Simulation summary

HfZrCrN3 (space group P3m1), +1.5% uniaxial strain along [1-100] | PET-OMat-S (machine-learned potential) | energy relative to the unstrained structure 2.623 meV atom⁻¹ | uniaxial stress (tension positive) 5.121 GPa
SnGeTe2 (space group Cm), +1.5% biaxial strain in the (001) plane | PET-OMat-S (machine-learned potential) | cell volume per atom 31.3 Å³ per atom
TaNbP2 (space group Imm2), -3% biaxial strain in the (010) plane | DFT (PBE) | minimum optical phonon frequency ω_min at the Γ point (imaginary modes negative) 168.4 1/cm
Fe₅Pt₃Ni₂ (space group P4/mmm, tetragonal), -4.5% equibiaxial strain in (100), other strain components zero | revPBE | DOS near EF (about ±0.2 eV) 0.715 states/eV per atom | DOS spin polarization near EF -46.65 % | highest spin moment of any atom 2.737 μB
MoReTe₄, isolated sheet | DFT (r2SCAN) | work function 4.52 eV
BaSb2Te4, sheet | DFT (PBE) | ionisation energy 5.37 eV
MgZn2S2Se (space group P3m1) | DFT (PBEsol) | θD from elastic constants 303.3 K
CdSnPAs (space group R3m) | DFT (PBEsol) | calculated energy gap 0.00 eV
LaBiAl₂O₆ (space group P4/nbm, tetragonal) | PBE+D3 (remark: doubtful: it includes the strain energy of another functional's geometry) | energy per atom referenced to the I-42m atomic arrangement 3.409 meV atom⁻¹
CoNi₂Si₆ (space group I4/mmm, tetragonal), uniaxial [100] strain of +2%, laterally clamped | GFN1-xTB (tight binding) | energy relative to the unstrained structure 3.023 meV atom⁻¹ | uniaxial stress (tension positive) 3.166 GPa
ordered Si₀.₅Ge₀.₂₅Sn₀.₂₅ (space group P3m1, trigonal), at 2 gigapascals | LDA+SOC | calculated energy gap 0.00 eV
TiMoS₄ (space group P2/m, monoclinic), (001) in-plane biaxial strain of +2% | DFT (LDA) | DOS near EF (about ±0.2 eV) 0.578 states/eV per atom | energy relative to the unstrained structure 8.889 meV atom⁻¹ | avg. in-plane stress (+ = tension) 3.728 GPa
ilmenite NaSbO3 (space group R-3), +2.4% biaxial strain in the (0001) plane | revPBE | energy relative to the unstrained structure 12.01 meV atom⁻¹ | avg. in-plane stress (+ = tension) 5.326 GPa
Cr₄OS₃I₄ (space group Pmm2, orthorhombic) | rev-vdW-DF2 | formation energy per atom -0.81 eV/atom
TiNbSi₂ (space group R-3m, rhombohedral) | LAK | DOS near EF (about ±0.2 eV) 0.572 states/eV per atom | average vF 3.981 10⁵ m/s
Li₂TaPO₆ (space group R3, rhombohedral) | DFT (PBE) | calculated min. direct gap 3.939 eV
YSc₂InN₄ (space group Cmme, orthorhombic) | PET-OMAD-S (machine-learned potential) | bulk modulus B 180 GPa
B6AsSb5 (space group Cm) | MACE-MPA-0 (machine-learned potential) | θD from elastic constants 390.3 K
ordered PbHf₀.₅Zr₀.₅O₃ (space group P4/mmm, tetragonal) | SevenNet-l3i5 (machine-learned potential) | minimum optical phonon frequency ω_min at the Γ point (imaginary modes negative) -153.1 1/cm
MnNb₂O₆ (space group P4₂/mnm, tetragonal) | SevenNet-l3i5 (machine-learned potential) | minimum optical phonon frequency ω_min at the Γ point (imaginary modes negative) -83.92 1/cm
Mo₂RhPt (space group Pmm2, orthorhombic), +1.6% equibiaxial strain in (100), other strain components zero | DFT (PBEsol) | calculated energy gap 0.00 eV
KLaHf₂O₆ (space group Pmm2, orthorhombic) | SevenNet-0 (machine-learned potential) | cell volume per atom 14.1 Å³ per atom
Ba₂SrTi₃O₉ (space group P4/mmm, tetragonal), uniaxial strain ε = -3% along [100] | PET-OMat-S (machine-learned potential) | energy relative to the unstrained structure 9.343 meV atom⁻¹ | uniaxial stress (tension positive) -8.027 GPa
ordered Hf₀.₅Zr₀.₂₅Ti₀.₂₅S₂ (space group P2/m, monoclinic), [010]–[001] shear strain: +1.12% | vdW-DF-cx | calculated min. direct gap 0.291 eV